Computed values

r2SCAN run on monoclinic Sm₂MoO₆ finished: 11 component of the elastic stiffness tensor in Voigt notation = 188 GPa, 12 component of the elastic stiffness tensor in Voigt notation = 68.4 GPa, 13 component of the elastic stiffness tensor in Voigt notation = 87.6 GPa, 22 component of the elastic stiffness tensor in Voigt notation = 198 GPa, 23 component of the elastic stiffness tensor in Voigt notation = 79.2 GPa, 33 component of the elastic stiffness tensor in Voigt notation = 230 GPa
r2SCAN run on W2Co3P (space group P63/mmc) finished: W 5d partial density of states at the Fermi level per eV per W atom = 0.81, Co 3d partial density of states at the Fermi level per eV per Co atom = 0.91, P 3p partial density of states at the Fermi level per eV per P atom = 0.069